Computed values

Formula; Symmetry; System; Theory; Remark; Result
α-(UO2)2(C2O4)(OH)2·2H2O; -; hole transport; HSE06 + SOC; -; "Seebeck coefficient at 300 K and a carrier concentration of 1e+18 cm⁻³ 683 μV K⁻¹; Seebeck coefficient at 300 K and a carrier concentration of 1e+19 cm⁻³ 485 μV K⁻¹; Seebeck coefficient at 300 K and a carrier concentration of 1e+20 cm⁻³ 291 μV K⁻¹; Seebeck coefficient at 300 K and a carrier concentration of 1e+21 cm⁻³ 119 μV K⁻¹"
Ag2GeS3; Imm2; electrons; HSE06 + SOC; -; "Seebeck coefficient at 600 K and a carrier concentration of 1e+18 cm⁻³ -395 μV K⁻¹; Seebeck coefficient at 600 K and a carrier concentration of 1e+19 cm⁻³ -211 μV K⁻¹; Seebeck coefficient at 600 K and a carrier concentration of 1e+20 cm⁻³ -110 μV K⁻¹"
Mg3CoCl8; R-3m; -; r²SCAN+U+rVV10; -; "mean Mg on-site force constant 100 N/m; mean Co on-site force constant 104 N/m; mean Cl on-site force constant 82 N/m"
ordered Hg0.75Cd0.25Te; P-43m; -; r²SCAN+rVV10; -; "vibrational Helmholtz energy A_vib at 50 K 13 meV per atom; vibrational Helmholtz energy A_vib at 100 K 2 meV per atom; vibrational Helmholtz energy A_vib at 200 K -36 meV per atom; vibrational Helmholtz energy A_vib at 298 K -85 meV per atom; vibrational Helmholtz energy A_vib at 600 K -280 meV per atom; vibrational Helmholtz energy A_vib at 1000 K -599 meV per atom"
CaPdBN; P4/nmm; -; HSE06 + SOC; -; "intrinsic a-axis thermopower at 300 K -35 μV K⁻¹; intrinsic a-axis thermopower at 600 K -22 μV K⁻¹; intrinsic a-axis thermopower at 900 K -14 μV K⁻¹; undoped c-axis Seebeck coefficient at 300 K -83 μV K⁻¹; undoped c-axis Seebeck coefficient at 600 K -130 μV K⁻¹; undoped c-axis Seebeck coefficient at 900 K -173 μV K⁻¹"
SrIrGe3; I4mm; -; DFT-r2SCAN; without LO-TO splitting; highest phonon wavenumber at q = 0 (without LO–TO splitting) 234 1/cm
NaCl-type terbium antimonide; -; hole transport; r²SCAN + SOC; The undoped crystal's own electrons and holes change the coefficient by 10 μV/K or more up to 10²¹ per cm³ at 300 K, up to 10²¹ at 600 K and up to 10²¹ at 900 K, and the second set's often at heavier doping and lower temperature too. Those values, of which some even have their sign reversed, hang on the overlap, and on giving electrons and holes the same relaxation time. r2SCAN can close a real gap. In the DFT code and without spin-orbit coupling, HSE06 gives these bands no gap; "(S²σ/τ)_max at T = 300 K 0.094 ×10¹⁰ W/(m K² s); (S²σ/τ)_max at T = 600 K 0.49 ×10¹⁰ W/(m K² s); (S²σ/τ)_max at T = 900 K 1.4 ×10¹⁰ W/(m K² s)"
Ba2YAlO5; P21/c; -; DFT-r2SCAN; without LO-TO splitting; highest phonon wavenumber at q = 0 (without LO–TO splitting) 789 1/cm